{"compound": "hexagonal Cr2CN", "space_group": "#187", "system": "under uniaxial strain of -4.5% in the [0001] direction", "method": "DFT-PBE", "unit cell dimension a [Å]": 2.731, "c-axis length [Å]": 9.931, "mass per unit volume [g/cm3]": 6.730, "mean nearest-neighbor separation [Å]": 2.004, "minimum distance from C to its nearest neighbors [Å]": 2.008, "maximum distance from C to its first-shell neighbors [Å]": 2.012}
{"compound": "monoclinic ZrTiSiGe", "space_group": "#6", "method": "DFT-PBEsol", "unit cell dimension a [Å]": 5.199, "b-axis lattice constant [Å]": 3.724, "c-axis length [Å]": 13.61, "mass per unit volume [g/cm3]": 6.045, "mean nearest-neighbor separation [Å]": 2.561, "angle β between the conventional lattice vectors a and c [deg]": 90.14}
{"compound": "rhombohedral Co3NiSi8", "space_group": "#166", "system": "under uniaxial strain of +1% in the [11-20] direction", "method": "revPBE", "average DOS within approximately ±0.4 eV of the Fermi level [states/eV per atom]": 0.280}
{"compound": "indium(III) telluride", "system": "nanosheet, lattice fixed to that of Sb2Te3", "method": "rSCAN", "remark": "doubtful", "work function Φ [eV]": 5.77}